Simulation summary

At the RPBE//rev-vdW-DF2 level, the reaction CHCHCHC(CH)CHC* → CCHCHC(CH)CHC* + H* on Ru(0001) shows a transition-state energy relative to the adsorbed reactant of 0.25 eV.

According to r2SCAN+rVV10//rev-vdW-DF2, the elementary step cyclo[C(CHCH₂)CHCHCHCHCH]* → cyclo[C(CHCH)CHCHCHCHCH]* + H* on the Mo(321) surface (remark: the same calculation in rev-vdW-DF2 missed its lab check) has a transition-state energy relative to the adsorbed reactant of 0.88 eV and a saddle-point energy with respect to the gaseous reactant of -3.57 eV.

At the RPBE//rev-vdW-DF2 level, the reaction Rh(CH2CHCH2)(CO)* → Rh(CH2CHCH2)* + CO* on Rh(111) (remark: an earlier saddle may be higher) shows a transition-state energy relative to the adsorbed reactant of 0.21 eV.